First-principles data

According to HSE06 hybrid DFT, Zr2Hf2PtSe10 (P3m1) (-1.5% uniaxial strain along [11-20]) has a computed energy band gap of 0.61 eV.
According to HSE06 hybrid DFT, UReB3 (#194) (biaxially strained by +3.6% in the (0001) plane) has a computed energy band gap of 0.00 eV.
At the r2SCAN+rVV10 level, C6H14N8NiO2 (#14) shows a computed energy band gap of 1.46 eV.
At the HSE06+D3(BJ) level, C17H15NO4 (P1) (-2% biaxial strain in the (001) plane) shows a computed energy band gap of 3.37 eV.
According to r2SCAN meta-GGA, Mo2IrCo (P4/mmm) has a computed energy band gap of 0.00 eV.
According to HISS, Fe3CoPdMn (P3m1) has a computed energy band gap of 0.00 eV.
At the r2SCANh level, Cu2ZnSiSe4 (Pmn21) (+1% biaxial strain in the (010) plane) shows a computed energy band gap of 1.54 eV. Experimentally, unstrained Cu2ZnSiSe4 (wurtz-stannite, Pmn21) has a band gap of 2.2 eV (300 K, indirect).
According to HSE06 hybrid DFT, Cd2HgZn2Te5 (R3m) has a computed energy band gap of 1.12 eV.